Simulation summary

We ran PBEsol on tetragonal Ru-Rh-Zn compound RuRh2Zn [P4/mmm, No. 123] and found that its elastic Debye temperature is 475.7 K. When tetragonal Na2GeMoN4 [I-4, No. 82] is calculated with PBEsol, the elastic Debye temperature is 434.6 K. When triclinic MgIn2SeSTe2 [P1, No. 1] is calculated with MACE-MPA-0 (machine-learned potential), the elastic Debye temperature is 178.1 K. We ran PBEsol on BaSrAuZn [R3m] and found that its elastic Debye temperature is 117.8 K. We ran PBEsol on orthorhombic Ir-Cu-Al compound IrCu3Al2 [Cmmm, No. 65] and found that its elastic Debye temperature is 370.9 K. We ran PBEsol on Cr2GaC [R3m] and found that its elastic Debye temperature is 658.6 K. When rhombohedral titanium gallium carbide Ti2GaC [R3m, No. 160] is calculated with HSE06, the elastic Debye temperature is 652.0 K. When monoclinic Ga6PN3Sb2 [Cm, No. 8] is calculated with SevenNet-0 (machine-learned potential), the elastic Debye temperature is 196.2 K. We ran PBEsol on orthorhombic ordered In0.8Al0.2As [Imm2, No. 44] and found that its elastic Debye temperature is 257.6 K. We ran PBEsol on orthorhombic rubidium potassium palladium chloride RbKPdCl4 [Pmmm, No. 47] and found that its elastic Debye temperature is 173.7 K. We ran PBEsol on trigonal magnesium cadmium phosphide Mg2CdP2 [P3m1, No. 156] and found that its elastic Debye temperature is 336.5 K. When orthorhombic HgZn3S2Se2 [Pmm2, No. 25] is calculated with BEEF-vdW, the elastic Debye temperature is 239.9 K. When tetragonal magnesium copper phosphide MgCuP [P4/nmm, No. 129] is calculated with PBEsol, the elastic Debye temperature is 449.9 K. We ran optB88-vdW on Ba2AuCu [R3m] and found that its elastic Debye temperature is 119.4 K. When MnCoNiMg [F-43m] is calculated with PBEsol, the elastic Debye temperature is 484.9 K. We ran HSE06 on monoclinic Ca4PAsI2 [P2/m, No. 10] and found that its elastic Debye temperature is 258.2 K.